First-principles data

1. an O dangling bond (backed by one Si) near the interface of SiO2 on Si(110), 5.7 Å into the amorphous SiO2 from interface 1, total charge 0, reaction: O-H + H′2 → O-H′ + HH′: r²SCAN + harmonic transition-state theory (remark: one path at one site in one model; only H's modes are counted; no tunnelling; the same calculation in HSE06 missed its lab check) kinetic isotope effect on the forward rate, hydrogen over deuterium (at 125 °C) 2.9, kinetic isotope effect on the forward rate, hydrogen over deuterium (at 400 °C) 2.5, kinetic isotope effect on the reverse rate, hydrogen over deuterium (at 125 °C) 2.9, kinetic isotope effect on the reverse rate, hydrogen over deuterium (at 400 °C) 2.5